HfO2(-111) (monoclinic, hydroxylated, 2.3 terminal OH + 2.3 bridging OH + 2.3 H2O per nm²), surface Hf atom (bonded to 7 O; 2.0 Å below the adsorbate-free surface's top heavy atom) beside intact adsorbed Hf(NEtMe)4, surface coverage 0.76 nm⁻² by PBEsol ΔSCF on r²SCAN+rVV10 geometries (remark: its lab check passed, but had no case like this; its calibration, in a metal, may not carry over; at best metastable, as a reacted form is lower; a bond of the surface opens; less sure for a transition metal in a compound) -> BE(Hf 4f7/2) relative to E_vac of the surface prior to adsorption (single-line experimental calibration) 20.71 eV